DFT results

When MoTe2 (P63/mmc) is measured, the ionisation energy is 4.9 eV ((0001) face, photoemission). We ran rev-vdW-DF2 on a sheet of 2H-molybdenum ditelluride [#194] (2-layer stack) and found that its valence band maximum below the vacuum level is 5.03 eV.
We ran DFT-LDA on Al substituting for Si (3-fold site) in Si2CGe [Pmn21] (6.25% Al) and found that its density of electronic states g(E) within roughly 0.4 eV on either side of the Fermi level is 0.107 states/eV per atom.
When undoped GaP0.5As0.5 (alloy, F-43m) is measured, the band gap is 2.05 eV. When a Ge-on-As substitution (site 1 of 3) in Ga2PAs [#6] (1/6 substitution) is calculated with DFT (PBEsol), the computed largest energy gap near the Fermi level is 0.623 eV and the computed energy separation between the highest filled and lowest empty states is 0.000 eV.
We ran PET-OMat-S (machine-learned potential) on a (001)-oriented surface of Ni3Fe2 [#71] (film 12.7 angstroms in thickness) and found that its γ_surf is 2.45 J/m2.
When Al4As3P [P-43m] is calculated with revPBE+D3(BJ), the volume is 21.7 Å^3/atom.
We ran PET-OMAD-S+D3(BJ) (machine-learned potential) on SrCaTi2O6 [I-42m] and found that its volume is 11.2 Å^3/atom.
When the (11-20) surface of CdZnSeTe [P3m1] (4.3 Å film) is calculated with DFT (PBEsol), the CBM depth below vacuum is 3.38 eV.
We ran HSE06@PBE on the (11-20) surface of InAlO3 [R3c] (10.3 Å film) and found that its computed bandgap energy is 3.38 eV.
We ran DFT (PBEsol) on a (11-20)-oriented surface of Ga3P2Sb [#156] (film 6.0 angstroms in thickness) and found that its γ_surf is 0.67 J/m2.
We ran r2SCAN meta-GGA on a (110) film of Li (about 7 Å thick, with Ag for the outermost Li) and found that its density of electronic states g(E) within roughly 0.2 eV on either side of the Fermi level is 0.321 states/eV per atom.
In experiments on GaP (F-43m), the surface energy is 1.5 J/m² (single crystal, (110) face, indentation bend fracture). When a (10-10)-oriented surface of wurtzite gallium phosphide [#186] (film 13.3 angstroms in thickness) is calculated with MS2 (remark: doubtful: it includes the strain energy of another functional's geometry), the γ_surf is 0.76 J/m2.
We ran DFT-LDA on a sheet of MoSeTe [#164] (2-layer stack) and found that its valence band maximum below the vacuum level is 4.36 eV.
We ran DFT (PBE) on a neutral B vacancy in GaBBi2 [#156] (supercell of 36 atoms) and found that its density of electronic states g(E) within roughly 0.4 eV on either side of the Fermi level is 0.232 states/eV per atom.
We ran DFT (PBEsol) on the (010) surface of Al2Ga2P2AsSb [Cm] (4.0 Å film) and found that its γ_surf is 0.59 J/m2.
We ran DFT (PBEsol) on PdNiGe2 [Pmc21] and found that its volume is 14.5 Å^3/atom.
When a (111)-oriented surface of NiAl3 [#221] (film 11.1 angstroms in thickness) is calculated with DFT (PBE), the density of electronic states g(E) within roughly 0.2 eV on either side of the Fermi level is 0.389 states/eV per atom.
We ran DFT-LDA on Ga9In2YN12 [#1] (remark: doubtful: it includes the strain energy of another functional's geometry) and found that its energy relative to the composition-weighted average of InGa3N4 and YGa3N4 in their Pm forms is 0.704 meV atom⁻¹.
When SnBaGe2 [#63] is calculated with DFT (PBE) (remark: doubtful: it includes the strain energy of another functional's geometry), the energy relative to the composition-weighted average of BaSn3 and BaGe3 in their P63/mmc forms is 26.30 meV atom⁻¹.
When a neutral Sb antisite on the Al site (next to 3 P and 1 Sb) in Al2PSb [#160] (relative to the pure elements, supercell of 28 atoms) is calculated with vdW-DF-cx (remark: doubtful: it includes the strain energy of another functional's geometry), the defect formation enthalpy ΔHf is 1.61 eV.
When a sheet of GaIn4AlTe3Se3 is calculated with revPBE (remark: doubtful), the CBM depth below vacuum is 3.56 eV.
We ran DFT (PBE) on NbTaNaKO6 [#47] and found that its E_form is -2.58 eV per atom.
When PbSi3C3Sn [#6] is calculated with AM05 (remark: doubtful: it includes the strain energy of another functional's geometry), the E_form is 0.30 eV per atom.
We ran DFT (PBE) on a (0001)-oriented surface of β-tin nitride (film 5.2 angstroms in thickness) and found that its γ_surf is 1.54 J/m2.
When scheelite-type hafnium germanate is calculated with DFT (PBEsol), the E_form is -2.66 eV per atom.
When a (100)-oriented surface of sodium iron arsenide [#129] (film 9.8 angstroms in thickness) is calculated with DFT (PBEsol) (remark: doubtful), the density of electronic states g(E) within roughly 0.2 eV on either side of the Fermi level is 0.936 states/eV per atom.
We ran PBE+D4 on the (11-20) surface of CSi3 [R3m] (10.0 Å film) and found that its electron work function is 4.72 eV.
When a (110)-oriented surface of 3C-silicon carbide (film thickness: 10.8 Å, termination: H) is calculated with HSE06@PBE, the valence band maximum below the vacuum level is 5.67 eV.
When a neutral O interstitial in Al4SiO8 [C2/m] (26-atom cell, from the pure elements) is calculated with MACE-MPA-0+D3(BJ) (machine-learned potential), the defect formation enthalpy ΔHf is 2.13 eV.
When a sheet of MoNbSe4 [#8] (1 ML) is calculated with DFT (PBE), the density of electronic states g(E) within roughly 0.2 eV on either side of the Fermi level is 0.655 states/eV per atom.
When a (001)-oriented surface of rock-salt niobium carbide [#225] (film 11.2 angstroms in thickness) is calculated with PW91, the density of electronic states g(E) within roughly 0.2 eV on either side of the Fermi level is 0.375 states/eV per atom.
We ran r2SCAN meta-GGA on Cd2RbCsBr6 [#225] and found that its volume is 33.8 Å^3/atom.
We ran vdW-DF-cx on a (11-20)-oriented surface of GaInN2 [#160] (film 10.2 angstroms in thickness) and found that its valence band maximum below the vacuum level is 5.24 eV.